Calculated properties

PBE0-D3(BJ) on r2SCAN+rVV10 geometries predicts that one H2O molecule in BSG oxide with a 4:15 B-to-Si atomic ratio (simulation cell Si30B8O72) (single-cell bottleneck, center-to-nearest-atom distance 2.09 Å in the pristine glass, closest approach 1.78 Å between H and O) (remark: not checked against measurements; the glass is a bond-switching model; what the saddle joins is unconfirmed; the barrier is only a lower bound for its path; a lower path may be missing) has an energy barrier for permeation from the gas phase to the highest saddle point on the most favourable path through the glass of 0.19 eV and a diffusion barrier (highest point on the lowest-barrier path through the glass, relative to the lowest-energy site) of 0.65 eV.

PBE0-D3(BJ) on r2SCAN+rVV10 geometries predicts that one He atom in amorphous-phase Hf2Si2O5N2 (remark: not checked against measurements; a learned potential made the glass) has an energy barrier for permeation from the gas phase to the highest saddle point on the most favourable path through the glass, median across 5 simulation cells of 0.81 eV.